First-principles data

Compound	Space group	Method	Result
Y4Pt	I4/m	r2SCAN meta-GGA	resistivity times mean free path along worst axis 47.7 ×10⁻¹⁶ Ω m²
Ba4TiIrO8	Cmmm	r2SCAN shifted to the HSE06 gap	calculated onset above band gap 0.37 eV; onset of direct absorption at 10 per μm 3.24 eV; direct absorption at 589 nm 0.18 per μm; efficiency of an ideal solar cell 0.5 μm thick by direct absorption 12.9 %
Na₃RhF₆	P2₁/c	r2SCAN meta-GGA	volume 12.5 Å³/atom
FrZn₃F₉	P6/mmm	r2SCAN meta-GGA	formation energy -2.29 eV/atom